First-principles data

With r²SCAN+rVV10, we obtain for initially bare amorphous InGaZnO4, after replacing 6.0 O per nm² by 2 Br each (1.16 nm² cell) (remark: a rebuilt layer, which a real surface needn't reach; one patch of a glass that a learned potential made) a mean Bader charge before the modification (lifted surface In bonded to 3 Br of the added atoms) of 1.84 e, a mean Bader charge after the modification (lifted surface In bonded to 3 Br of the added atoms) of 1.57 e, a mean length of the intact back bonds to O before the modification (lifted surface In bonded to 3 Br of the added atoms) of 2.001 Å and a mean length of the intact back bonds to O after the modification (lifted surface In bonded to 3 Br of the added atoms) of 2.050 Å.

With GGA-PBEsol, we obtain for the noncentrosymmetric orthorhombic Pca2₁ polymorph of ZrO2 ((111)-oriented layer strained biaxially by -2%, whole-crystal polarization flip where former spacer layers turn polar and former polar layers turn into spacers) (remark: the same calculation in r2SCAN+rVV10 missed its lab check; real films switch at far lower fields) an intrinsic coercive field from the path's steepest slope (forward) of 8.8 MV/cm and an intrinsic coercive field from the path's steepest slope (backward) of 8.8 MV/cm.

Calculations on one Kr atom in ordinary-density a-SiO2 constructed with a bond-switching algorithm (lowest-energy site in one cell, centered 3.6 Å from the nearest atom of the pristine glass, shortest contact Kr–O 3.61 Å) with PBE0-D3(BJ) on r²SCAN+rVV10 geometries (remark: not checked against measurements; the glass is a bond-switching model) yield a solution energy (from the free gas, negative if bound) of -0.33 eV.

Calculations on MoO2Cl2 at the mono-H-terminated Si(111) surface, one H per topmost Si (not dissociated, surface concentration 0.87E14 cm-2) with RPA@PBEsol//r²SCAN+rVV10 (remark: not checked against measurements; at best metastable, as a reacted form is lower in r2SCAN+rVV10) yield an adsorption energy (negative if bound) of -0.26 eV.

With DD-r²SCAN + one-dimensional multiphonon theory with HSE06 coupling, we obtain for the Nb–vacancy complex (Nb_Hf–V_O) in monoclinic hafnium oxide (3-fold Hf-coordinated O site, mean distance 2.08 Å, total magnetic moment 1 μB for q = -2 and 2 μB for q = -3, metastable configuration for q = -2) (remark: a lower electronic state was found; the spin is unsure; such values missed their lab check badly, and real capture can be far faster) a direct multiphonon capture cross-section at 300 K (electron capture at charge -2) of 1.6e-18 cm².

Calculations on the reaction [C2H3O2]* + Ru(tmm)(CO)3 → [C2H3O2]Ru(tmm)(CO)2* + CO (Ru(tmm)(CO)3 = tricarbonyl(trimethylenemethane)ruthenium) at a full inhibitor layer of acetic acid (bound by AcOH + OH* → C2H3O2* + H2O; 3.9 per nm²) on a-Ta2O5 with a surface OH coverage of 4.7 per nm² (1.27 nm² supercell) with HSE06-D3(BJ)//r²SCAN+rVV10 (remark: not checked against measurements; from a constrained structure, not a true saddle; one patch of a glass that a learned potential made; the slab has a lower form) yield a transition-state energy (relative to the separated reactants) of 1.11 eV and an activation barrier (from the adsorbed state) of 2.00 eV.

Calculations on Ta(NH3)Cl5* → Ta(HCl)(NH2)Cl4* on the N-terminated ε-TaN(10-11) surface with r²SCAN+rVV10//rev-vdW-DF2 (remark: the same calculation in rev-vdW-DF2 missed its lab check; only an estimate, as no saddle converged; the top lies below the separated reactants or products) yield an activation barrier from the adsorbed reactant of 2.14 eV.

Calculations on Na hopping between interstitial positions in ordered Hf0.5Zr0.5O2 (Pc) (an ordered alloy, path: the lowest for long-range travel along one line, charge +1) with GGA-PBEsol (remark: a rival form or path lies close; not checked against measurements) yield a lowest principal value of the saddle's elastic dipole less the ground state's orientation average (positive if it expands the crystal) of -7.2 eV, a middle principal value of the saddle's elastic dipole less the ground state's orientation average (positive if it expands the crystal) of 3.5 eV and a highest principal value of the saddle's elastic dipole less the ground state's orientation average (positive if it expands the crystal) of 19.2 eV.